Calculated properties

When Po3TeY4 (#221) is calculated with GGA-PBEsol, the E_f is -1.07 eV/atom.